First-principles data

We ran r2SCAN+rVV10 on a Zr-on-Cd substitution (Zr$_\text{Cd}$) in wurtzite CdSe and found that its zirconium Bader net charge at a total defect charge of +2 is 2.02 e.
We ran optB88-vdW//PBE0-D3(BJ) on the gas-phase reaction CH3C(CH3)2CH3 → CH3C(CH2)(CH3)CH3 + H (remark: not checked against measurements) and found that its reaction enthalpy at 298 K is 420.8 kJ mol⁻¹.
We ran rev-vdW-DF2 on r2SCAN+rVV10 geometries on one Kr atom in a-C:H with a hydrogen content of 36 at.% (simulation cell C$_{96}$H$_{54}$) (lowest-energy site in one cell, centered 2.79 Å from the nearest atom of the pristine glass, shortest contact Kr–H 2.81 Å) (remark: not checked against measurements; the glass is a bond-switching model) and found that its energy of solution from the gas phase (negative if energetically favourable) is -0.32 eV.
We ran r2SCAN on an In atom (with a share of the trapped electrons; neighbours O at 2.12, 2.26, 2.29 and 2.48 Å; nearest metal In at 2.89 Å; 1.85 Å from the defect) at an O vacancy (charge 0; the missing O was bonded to 2 In and 1 Ga; nearest metals In at 1.9 Å, In at 2.0 Å, Ga at 2.9 Å, Zn at 3.9 Å and Zn at 4.0 Å) in amorphous InGaZnO4 of low density (5.53 g/cm³) (remark: a learned potential made the glass) and found that its s-electron gain inside the atomic sphere vs. the same atom with no defect is 0.15.
We ran LDA on r2SCAN+rVV10 geometries on an isolated slab with 8 metal-atom layers built from bulk P21/c Hf$_{0.5}$Zr$_{0.5}$O$_{2}$ in the (011) orientation (layered Hf/Zr ordering, 2 adsorbed H$_{2}$O per face, 38 Å² surface cell) (remark: not checked against measurements; sensitive to the arrangement of H) and found that its absolute difference in E$_{vac}$ between the top and bottom surfaces is 0.13 eV.
We ran PBEsol ΔSCF on HSE06 geometries on a Ga atom (bonded to 4 O at 1.83 to 1.88 Å; 5.3 Å into the β-Ga2O3 from the interface) in a stack of β-Ga$_{2}$O$_{3}$(010) capped with amorphous SiO$_{2}$ (remark: atoms' shifts narrowly missed their lab check; one small model of the interface) and found that its Ga 2p core-level shift (CLS) referenced to the mean binding energy within the β-phase Ga$_{2}$O$_{3}$ is 0.16 eV, its initial-state part of the Ga 2p shift (relative to the mean line inside the β-Ga2O3) is 0.15 eV and its final-state (screening) part of the Ga 2p shift (relative to the mean line inside the β-Ga2O3) is 0.01 eV.
When the reaction Ru(EtCp)2 → C14H17Ru* + H* (by C-H scission; Ru(EtCp)2 = bis(ethylcyclopentadienyl)ruthenium) at a full inhibitor layer of 3-hexyne (bound by hexyne → C6H9* + ½ H2; 2.7 per nm²), less one molecule per cell, on bare copper(111) (1.48 nm² supercell, gas pressure 10 Pa) is calculated with transition-state theory on r2SCAN+rVV10 (remark: not checked against measurements; assumes that the H is carried off; the inhibitors move aside, over an unknown barrier; with estimated vibrations), the log10 of the net rate per site in s⁻¹ at 150 °C, ignoring competing reactions is -6.2, the log10 of the net rate per site in s⁻¹ at 250 °C, ignoring competing reactions is -5.2 and the log10 of the net rate per site in s⁻¹ at 350 °C, ignoring competing reactions is -4.4.
We ran transition-state theory on rev-vdW-DF2//r2SCAN+rVV10 on the reaction Mo(C6H6)2 → Mo(C6H6)* + C6H6 on amorphous WO$_{3}$, OH coverage 4.1 nm⁻² (native WOx model) (1.46 nm² supercell, gas pressure 10 Pa) (remark: this method missed its lab check on sticking probabilities; a lower path may exist; a structure isn't fully relaxed; an electron probably moves on adsorption; an upper limit; from a constrained structure, not a true saddle; may be too low, as electrons probably enter the slab's coarsely sampled conduction band; one patch of a glass that a learned potential made; the adsorbed molecule is an ion; with estimated vibrations) and found that its log10 of the net rate per site in s⁻¹ at 150 °C, ignoring competing reactions is -0.4, its log10 of the net rate per site in s⁻¹ at 250 °C, ignoring competing reactions is 0.4, its log10 of the net rate per site in s⁻¹ at 350 °C, ignoring competing reactions is 0.3 and its log10 of the net rate per site in s⁻¹ at 450 °C, ignoring competing reactions is 0.3.
We ran rev-vdW-DF2//r2SCAN+rVV10 on the reaction Me* + H* → CH4 (ligand's removal by adsorbed hydrogen; following CH4 → Me* + H*) on bare Mo(110) (1.12 nm² cell) (remark: not checked against measurements) and found that its energy of reaction to the separated products is 0.92 eV, its reaction energy to the adsorbed products, before desorption is 0.81 eV and its desorption energy E$_{des}$ (gaseous product) is 0.11 eV.
When one HCl molecule in hydrogenated amorphous silicon, with 10% H (modelled as H12Si108) (at one cell's lowest site, centred 2.52 Å from the nearest atom of the undisturbed glass, closest contact Cl to H 2.56 Å) is calculated with PBE0-D3(BJ) on r2SCAN+rVV10 geometries (remark: not checked against measurements; a learned potential made the glass; for the intact gas, which may also react with the glass), the energy of solution from the gas phase (negative if energetically favourable) is -0.43 eV.
When shear displacement of 1/2[1$\bar{1}$0] across the (111) slip plane in GaP (F$\bar{4}$3m) (shuffle-type slip, 2×10²⁰ h⁺/cm³ of free carriers) is calculated with r2SCAN (remark: not checked against measurements), the unstable stacking energy, atoms relaxed only perpendicular to the fault plane is 1578 mJ/m², the normalised shear displacement at the peak of the γ-line, out-of-plane relaxation only is 0.5 and the maximum restoring stress, relaxation along the plane normal only is 13.76 GPa.
We ran B2GP-PLYP-D3(BJ)//ωB97X-D3(BJ) on the gas-phase dissociative electron attachment e⁻ + GaEtCl2 → GaEtCl⁻ + Cl (remark: not checked against measurements) and found that its thermodynamic threshold (T = 0 K) is 2.53 eV.